compound & symmetry & case & method & result \\
\hline
Ru & P6$_{3}$/mmc & interstitial-substitutional H-S pair (S on the Ru site), supercell of 96 sites, d$_{pair}$ = 3.71 Å, no host neighbors in common, CN(H–Ru) = 6 & r2SCAN & excess relaxation volume of the pair over the two separated defects combined 0.0 Å3; largest shift in position of any host atom 0.06 angstrom; Bader charge on H -0.21 e; shortest hydrogen-ruthenium distance 1.91 angstrom; Bader charge on S -0.54 e; shortest sulfur-ruthenium distance 2.37 angstrom \\
Mo & Im$\bar{3}$m & pair of substitutional copper (replacing molybdenum) and interstitial nitrogen atoms, 108-site supercell, pair separation 2.49 Å, 2 common host neighbors, N coordinated by 5 Mo & r2SCAN & excess relaxation volume of the pair over the two separated defects combined 1.0 Å3; largest shift in position of any host atom 0.33 angstrom; Bader charge on Cu -0.26 e; shortest copper-molybdenum distance 2.67 angstrom; displacement of Cu from the ideal lattice site 0.10 angstrom; Bader charge on N -1.45 e \\